Calculations on Fr3FeCl5 [I4/mcm, No. 140] with r²SCAN+U+rVV10 yield a mean Bader charge on francium atoms of 0.88 e, a mean Bader charge on iron atoms of 1.30 e and a mean Bader charge on chlorine atoms of -0.79 e.
Calculations on KZn2(HPO4)(PO4) [P-1] with r2SCAN meta-GGA yield a mean Bader charge on potassium atoms of 0.90 e, a mean Bader charge on zinc atoms of 1.41 e, a mean Bader charge on hydrogen atoms of 0.66 e, a mean Bader charge on phosphorus atoms of 3.88 e and a mean Bader charge on oxygen atoms of -1.52 e.
With r2SCAN meta-GGA, we obtain for TiFeSb [Pnma, No. 62] a mean Bader charge on titanium atoms of 1.22 e, a mean Bader charge on iron atoms of -0.26 e and a mean Bader charge on antimony atoms of -0.97 e.
With r²SCAN+rVV10, we obtain for K8TiP4 [Fd-3m] a mean Bader charge on potassium atoms of 0.73 e, a mean Bader charge on titanium atoms of 1.53 e and a mean Bader charge on phosphorus atoms of -1.83 e.